DFT results

Compound & Case & Method & Remark & Maxwellian-averaged ionization rate coefficient at an electron temperature of 2 eV [m³/s] & Maxwellian-averaged ionization rate coefficient at an electron temperature of 3 eV [m³/s] & Maxwellian-averaged ionization rate coefficient at an electron temperature of 5 eV [m³/s] & Maxwellian-averaged ionization rate coefficient at an electron temperature of 10 eV [m³/s] \\
\hline
gaseous MoOCl(OEt) & name: chloro(ethoxo)oxomolybdenum & binary-encounter-Bethe (BEB) theory on Hartree-Fock orbitals with an ωB97M-V threshold & not checked against measurements; Hartree-Fock's electronic state may differ from DFT's & 2.4e-16 & 2.1e-15 & 1.5e-14 & 9e-14 \\
gaseous [LiBr]2 & name: lithium bromide dimer & binary-encounter-Bethe (BEB) theory on Hartree-Fock orbitals with an ωB97M-V threshold & not checked against measurements & 5.4e-16 & 4.2e-15 & 2.4e-14 & 1.1e-13 \\
gaseous SbHF2 & name: difluorohydridoantimony & binary-encounter-Bethe (BEB) theory on Hartree-Fock orbitals with an ωB97M-V threshold & not checked against measurements & 8.5e-17 & 7.7e-16 & 5.6e-15 & 3.3e-14 \\
gaseous SiHBrI2 & name: bromodiiodosilane & binary-encounter-Bethe (BEB) theory on Hartree-Fock orbitals with an ωB97M-V threshold & not checked against measurements & 6.5e-16 & 5.2e-15 & 3.1e-14 & 1.4e-13 \\
gaseous In(NH2)2 & name: diamidoindium & binary-encounter-Bethe (BEB) theory on Hartree-Fock orbitals with an ωB97M-V threshold & not checked against measurements & 4.9e-16 & 3e-15 & 1.6e-14 & 7e-14 \\
gaseous SiH3(OEt) & name: ethoxysilane & binary-encounter-Bethe (BEB) theory on Hartree-Fock orbitals with an ωB97M-V threshold & not checked against measurements & 1.4e-16 & 1.4e-15 & 1.1e-14 & 6.6e-14 \\
gaseous APTES & name: (3-aminopropyl)triethoxysilane & binary-encounter-Bethe (BEB) theory on Hartree-Fock orbitals with an ωB97M-V threshold & not checked against measurements & 4.5e-16 & 4.2e-15 & 3.2e-14 & 1.9e-13 \\
gaseous Cu(nacnac)(CO) & name: carbonyl(N,N'-dimethyl-2,4-pentanediiminato)copper & binary-encounter-Bethe (BEB) theory on Hartree-Fock orbitals with an ωB97M-V threshold & not checked against measurements; Hartree-Fock's electronic state may differ from DFT's & 1.2e-15 & 6.5e-15 & 3.4e-14 & 1.6e-13 \\
gaseous SiF4(PMe3) & name: tetrafluoro(trimethylphosphine)silicon & binary-encounter-Bethe (BEB) theory on Hartree-Fock orbitals with an ωB97M-V threshold & not checked against measurements & 1.5e-16 & 1.5e-15 & 1.2e-14 & 8.3e-14 \\
gaseous SnH2(OMe)2 & name: dihydridodimethoxotin & binary-encounter-Bethe (BEB) theory on Hartree-Fock orbitals with an ωB97M-V threshold & not checked against measurements & 2.5e-16 & 2.2e-15 & 1.5e-14 & 8.4e-14 \\
gaseous PN & name: phosphorus mononitride & binary-encounter-Bethe (BEB) theory on Hartree-Fock orbitals with an ωB97M-V threshold & not checked against measurements & 8.7e-17 & 8.7e-16 & 6.4e-15 & 3.4e-14 \\
gaseous Sn(dmamp)2 & name: bis(1-dimethylamino-2-methyl-2-propoxo)tin & binary-encounter-Bethe (BEB) theory on Hartree-Fock orbitals with an ωB97M-V threshold & not checked against measurements & 1.4e-15 & 8.7e-15 & 5.2e-14 & 2.8e-13 \\
gaseous AlCl2(NMe3) & name: dichloro(trimethylamine)aluminium & binary-encounter-Bethe (BEB) theory on Hartree-Fock orbitals with an ωB97M-V threshold & not checked against measurements & 1e-15 & 5.5e-15 & 2.9e-14 & 1.4e-13 \\
gaseous Mo(CO) & name: carbonylmolybdenum & binary-encounter-Bethe (BEB) theory on Hartree-Fock orbitals with an ωB97M-V threshold & not checked against measurements; Hartree-Fock's electronic state may differ from DFT's & 9.4e-16 & 4.6e-15 & 2e-14 & 7.7e-14 \\
gaseous CoOF2 & name: difluorooxocobalt & binary-encounter-Bethe (BEB) theory on Hartree-Fock orbitals with an ωB97M-V threshold & not checked against measurements; its ionization threshold is unsure; Hartree-Fock's electronic state may differ from DFT's & 1.2e-17 & 2e-16 & 2.4e-15 & 2.1e-14 \\
gaseous SnMe3(dmp) & name: (3-dimethylaminopropyl)trimethyltin & binary-encounter-Bethe (BEB) theory on Hartree-Fock orbitals with an ωB97M-V threshold & not checked against measurements & 7.7e-16 & 5.8e-15 & 3.7e-14 & 1.9e-13 \\